Simulation summary

| formula | symmetry | case | method | remark | total spin population on the Bi atoms [electrons] | total spin population on the O atoms [electrons] | total spin population on the Y atoms [electrons] |
|---|---|---|---|---|---|---|---|
| cubic Y₂O₃ | No. 206 | Bi-on-Y substitution (BiY), net charge -3, electron spin 1/2, host Y site with 6 bonds to O averaging 2.28 Å, symmetry close to C1 | r2SCAN on HSE06 geometries | this charge is never the stable one | 0.48 | 0.39 | 0.12 |